Simulation summary

Formula	Space group	System	Theory	Remark	Result
chlorinated monoclinic HfO2(-111), with 2.3 terminal Cl and 6.9 bridging Cl per nm²	-	etch step *HfCl2 + HCl(g) → *HfCl2-Cl + H (on 1 O) (HCl splitting its H-Cl bond), at a site where one Hf atom starts bonded to O at 1.98, O at 2.03, O at 2.06, O at 2.17, O at 2.31, Cl at 2.42, Cl at 2.73 Å, 1.31 nm² cell	rev-vdW-DF2//r²SCAN+rVV10	not checked against measurements; includes the strain of a crowded layer	pre-reaction adsorption energy, negative for a bound state -0.26 eV; product energy with respect to the separated reactants 1.85 eV
the aqueous conversion of [Bi(H2PO4)(H2O)7]²⁺ (dodecahedral, singlet, ligand bound by 1 phosphoryl O, protonated at phosphoryl O ×2) to [Bi(H2PO4)(H2O)6]²⁺ (pentagonal bipyramidal, singlet, ligand bound by 1 phosphoryl O, protonated at phosphoryl O ×2)	-	balanced by liquid water; ligand, in any protonation state: phosphate	ωB97M-V/SMD//B3LYP-D4 with 12 explicit outer waters and a learned potential's vibrations	not checked against measurements; unsure by about 10 kJ/mol	standard Gibbs free energy change at 25 °C 10.0 kJ mol⁻¹
Rh(PH₃)⁻ + CO channel of dissociative attachment to Rh(CO)(PH₃) in the gas phase	-	-	PBE0-D3(BJ)//ωB97X-D3(BJ)	not checked against measurements; a ground state's spin is unsure	thermodynamic energy threshold E_thr at 0 K 1.47 eV
a-SiO₂ with CH₃ bonded to surface Si at 4.1 groups/nm²	-	F atom (bonded to Hf; F-Hf 1.94 Å; one of 2 alike) of intact adsorbed HfF4, at a coverage of 0.69/nm²	HSE06 ΔSCF on r²SCAN+rVV10 geometries	not checked against measurements; one small patch, and a learned potential made the glass	F 1s core-electron binding energy shift (ΔCEBE) relative to F bound to Hf in an isolated HfF₄ molecule -3.35 eV
theta-TaN	-	Ag replacing Ta	GGA-PBEsol	not checked against measurements	relaxation volume 2.2 Å3; biaxial strain coefficient of the formation energy, (001) plane, tensile strain positive -170 meV/%; dE_f/dε (uniaxial stress ∥ [100], tensile ε > 0) -60 meV/%
CCHCH₂CCCHCHC(ads) → CCH₂CHC(ads) + CCHCHC(ads) on Ir(111)	-	-	harmonic transition-state theory on r²SCAN+rVV10//rev-vdW-DF2	the same calculation in rev-vdW-DF2 missed its lab check on barriers	log10 of the forward rate constant in s⁻¹ at 200 °C -2.9; log10 of the forward rate constant in s⁻¹ at 300 °C -0.1; log10 of the forward rate constant in s⁻¹ at 400 °C 1.9; log10 of the reverse rate constant in s⁻¹ at 300 °C, per site at unit coverages -2.4
HCOOH adsorbed on the clean MgO(100) surface	-	coverage 0.71 × 10¹⁴ cm⁻², molecular state	r²SCAN+rVV10	at best metastable, as a reacted form is lower in r2SCAN+rVV10	adsorption energy E_ads (negative = exothermic) -0.63 eV
F_O in W(001)/o-Hf₀.₅Zr₀.₅O₂/W(001)	-	o-Hf₀.₅Zr₀.₅O₂, interface 2, distance to outer electrode plane 9.0 Å, first shell 1 Hf + 2 Zr, 7.5×10¹³/cm²	r²SCAN	one site in one model	stable charge state for EF at the electrode Fermi level 1 e; Bader electron transfer from the defect to the electrode 0.23; Q_Bader(F) -0.81 e; nearest-neighbor distance of the F atom, to Zr 2.16 Å
the gas-phase dissociative ionization e⁻ + B(NH3) → B + NH3⁺ + 2 e⁻	-	-	B2GP-PLYP-D3(BJ)//ωB97X-D3(BJ)	not checked against measurements; the neutral has a lower form	thermodynamic energy threshold E_thr at 0 K 10.56 eV
gas-phase dissociative ionization e⁻ + MoCpH(CO)2 → MoCpH(CO) + CO⁺ + 2 e⁻	-	-	r²SCAN-D4//ωB97X-D3(BJ)	not checked against measurements; a ground state's spin is unsure	thermodynamic energy threshold E_thr at 0 K 16.20 eV
gaseous HfCl4(OMe2)	-	name: tetrachloro(dimethyl ether)hafnium	ωB97M-V without VV10//ωB97X-D3(BJ)	not checked against measurements	mean static electronic polarisability 18.6 Å3
amorphous Ru₅₀Ta₅₀ with one Ru atom replaced by Ta	-	mean value over the sites sampled	r²SCAN	this method missed its lab check; a learned potential made the glass; only 2 sites gave a value; sites were chosen for an easy hop of the host's atom	excess activation energy of vacancy-mediated hopping over Ru's own (hop barrier difference less vacancy binding) -0.21 eV
Cu	Fm-3m	freestanding NW (wire axis ∥ [100], D = 1.68 nm), 69 atoms per unit cell	r²SCAN	-	fraction of bulk bonds broken in the ideal cut (bond cutoff 3.03 Å) 15 %; proportion of under-coordinated atoms in the unrelaxed, as-cut geometry 46 %
dmbd adsorbed on Ru/Si-terminated CsCl-type RuSi(110)	-	dmbd: 2,3-dimethylbutadiene	detailed balance with unit sticking on r²SCAN+rVV10//rev-vdW-DF2	the same calculation in rev-vdW-DF2 missed its lab check on binding energies	log10 of the rate constant for desorption in s⁻¹ at 200 °C 2.1; log10 of the rate constant for desorption in s⁻¹ at 300 °C 5.0; log10 of the rate constant for desorption in s⁻¹ at 400 °C 7.0
atomic O adsorbed on bare TiN(111), ending in Ti	-	surface coverage 1.08 /nm²	RPBE	the slab's magnetism is unchecked	d_min(O_ads-Ti_surf) 1.99 Å
isolated neutral Mn–Ba atom pair	-	pair potential normalized to the Coulomb repulsion of the bare nuclei, lowest electronic state obtained	scalar-relativistic r²SCAN	not checked against measurements	V(r)/[Z₁Z₂e²/(4πε₀r)] at a separation of 2.2 Å 2.02e-05; V(r)/[Z₁Z₂e²/(4πε₀r)] at a separation of 2.4 Å -3.29e-05; V(r)/[Z₁Z₂e²/(4πε₀r)] at a separation of 2.6 Å -6.44e-05
gaseous MoO(OH)2	-	name: dihydroxooxomolybdenum	binary-encounter-Bethe (BEB) theory on Hartree-Fock orbitals with an ωB97M-V threshold	not checked against measurements; Hartree-Fock's electronic state may differ from DFT's; a ground state's spin is unsure	total electron impact ionisation cross-section at 70 eV 8.72 Å²; total electron impact ionisation cross-section at 100 eV 8.95 Å²; total electron impact ionisation cross-section at 200 eV 7.71 Å²; total electron impact ionisation cross-section at 500 eV 4.84 Å²; total electron impact ionisation cross-section at 1000 eV 3.02 Å²
a free-standing (01-12) film of 8 cation layers cut from α (corundum, R-3c) Al2O3	-	indexed on a 4.8 × 4.8 × 13.0 Å cell, at -2% biaxial strain, bare	r²SCAN+rVV10	not checked against measurements; the k-mesh can miss a band edge	E_vac − E_VBM averaged over both surfaces 6.54 eV; electron affinity χ (two-surface average) 1.67 eV; calculated bandgap energy (counting any surface states) 4.87 eV
N_O at the 180° domain wall on (100) in polar orthorhombic Hf₀.₅Zr₀.₅O₂ (space group Pca2_1)	-	with the tetragonal pattern reversed and the polar layers in register, cations ordered in planes that alternate along c, charge -1, defect at (0.25, 0.25, 0.25) of the non-polar parent's cell, 4-fold O site, one defect per 51 Å² of wall	HSE06 on r²SCAN+rVV10 geometries	not checked against measurements; uncorrected for its images' field, which can attract the wall	absolute difference in defect energy between the two domains 0.004 eV
bilayer of α-In2Se3 (fourfold side down) in AbBcA BcCaB stacking	-	stacking listed bottom to top, anions in uppercase	rev-vdW-DF2 in Quantum ESPRESSO on VASP's geometries	not checked against measurements; rough, as the gap is nearly or fully closed; a layer's own planes slip at some shifts, so it may keep its form only by symmetry	Δφ (electrostatic potential in vacuum, above minus below) -1914.6 mV
TaO(OH) + O⁺ + 2e⁻ channel in the electron ionization of gas-phase TaO₂(OH)	-	-	B2GP-PLYP-D3(BJ)//ωB97X-D3(BJ)	not checked against measurements	thermodynamic energy threshold E_thr at 0 K 20.45 eV
clean Rh(111)	-	N atom (in C4H12N2Si; bonded to 2 C and Si, and to Rh of the surface) of reacted SiH2(NMe2)2 (split into C4H12N2Si (on Rh) and 2 × H (on Rh)), at a coverage of 1.01/nm²	r²SCAN+rVV10	other products may be lower	bonded N–C distance 1.47 Å; bonded N–Si distance 1.81 Å; adsorbate–surface N–Rh bond length 2.20 Å; height h above the top non-H atom of the adsorbate-free slab 2.3 Å
the reaction SiBr2N(CH3)2* → N(CH3)2* + SiBr2* on Si-terminated ZrSi2(021) (axes c < a < b)	-	-	optB88-vdW//rev-vdW-DF2	not checked against measurements	reaction energy for separately adsorbed reactants and products -0.50 eV
Pt at the coincidence interface of Cu(111) with bcc Ta(110)	-	area per solute 0.78 nm², surface cell ratio 14:10, relative rotation 10.2°, residual Ta strain 3.1% / -2.7%	r²SCAN	this method missed its lab check; an idealized interface, with no sites tried inside the Ta; the conductor would break within itself first	Δ(2γ_int) per solute atom in the Rice-Wang model, solute on the Ta fracture surface (negative = embrittling) -0.28 eV; W_sep(segregated) − W_sep(clean), solute on the Ta free surface -0.06 J m⁻²
InGaZnO₄ with an amorphous structure	-	O vacancy holding two H (charge +1; as two H on metals; the missing O was bonded to 2 In, 1 Ga and 1 Zn; nearest metals Ga at 2.1 Å, In at 2.2 Å, Zn at 2.3 Å, In at 2.5 Å and Zn at 3.2 Å)	r²SCAN	not checked against measurements; a learned potential made the glass; the structure isn't a minimum in HSE06; this form is never the stable one in HSE06	second-moment width √M2 of the full In, Ga and H ESR hyperfine envelope 15.8 mT; overall ESR hyperfine broadening from In, Ga and H nuclei (standard deviation σ, single dominant nucleus excluded) 8.7 mT; normalized participation ratio of the spin density (~170-atom cell) 0.042
isolated neutral K–Sc atom pair	-	lowest electronic state found, unrestricted calculation	scalar-relativistic r²SCAN	-	⟨S²⟩ value at R = 1.8 Å 2.02; ⟨S²⟩ value at R = 2 Å 2.02; ⟨S²⟩ value at R = 2.2 Å 2.06; ⟨S²⟩ value at R = 2.4 Å 2.10; ⟨S²⟩ value at R = 2.6 Å 2.14; ⟨S²⟩ value at R = 2.8 Å 2.17
Mo2 N1	I4₁/amd	Si impurity, chemical potentials bounded by the elemental phases or spontaneous vacancy formation, competing compounds not considered	optB86b-vdW on r²SCAN geometries	the same calculation in r2SCAN missed its lab check; the host's order may not be its lowest; the perfect host can distort, which makes this less sure; may not be converged with the cell's size; this route is in doubt	Q (V_Mo mechanism, equilibrium, Mo-rich, from the most stable site) 2.62 eV; equilibrium activation energy for diffusion by the Mo vacancy mechanism, relative to its most stable site (N-rich limit) 2.37 eV
In₂O₃ with an amorphous structure	-	O atom (bonded to 4 In at 2.05 to 2.35 Å), defect-free, melt-quenched sample 2	r²SCAN with semicore states	such values missed their lab check; a learned potential made the glass	¹⁷O quadrupolar coupling constant C_Q -2.36 MHz
TiO₂/GeO₂ superlattice (rutile phase, (110) stacking)	-	1/1 cation-layer stacking, stress-free	HSE06 on r²SCAN+rVV10 geometries	not checked against measurements	formation energy ΔEf with respect to 0.5 TiO₂ + 0.5 GeO₂, both in the rutile structure 40.5 meV per formula unit
SiF₂I₂ on Si-terminated Mo₅Si₃(110)	-	-	rev-vdW-DF2	-	d_min(I–Mo), adsorbate I to surface Mo 2.85 Å; max. F-Si bond length (adsorbate) 1.60 Å; max. Si-I bond length (adsorbate) 2.60 Å
hafnon (HfSiO₄)	-	defect pair of P replacing Si and the Hf vacancy, charge -1, C1 symmetry, local vibrational mode: the highest of 2 found about its light atoms, mainly a stretch of O-P	HSE06 at r²SCAN's lattice	its lab check passed, but had no case like this; further local modes may be missing; may lie within the host's longitudinal optical band	harm. freq. 1195 cm-1
HexSH adsorbed on Ru(0001), with a full layer of H in fcc hollows	-	coverage 0.99 × 10¹⁴ cm⁻², molecular state	vdW-DF2	not checked against measurements	adsorption energy E_ads (negative = exothermic) -0.68 eV